At the r²SCAN+rVV10 level, the etch step (*NH)2(*O)Si(OH) + HF(g) + H2O(g) → (*NH)2SiF(OH) + *OH + H2O(g) (HF breaking the Si-O back bond, with H2O as the proton's relay) on amorphous Si₂N₂O with 1.7 × 10¹⁴ NH₂/cm², 3.4 × 10¹⁴ OH/cm² and 3.4 × 10¹⁴ NH/cm² (cleavage of the 1.66 Å bond of the Si initially coordinated by O at 1.62 and 1.66 Å and N at 1.70 and 1.73 Å, cell area 1.18 nm²) (remark: one patch of a glass that a learned potential made; one site of one small amorphous model; the surface is metastable, as it has a lower form) shows a Hirshfeld charge of the reacting F atom (at the transition state) of -0.20 e.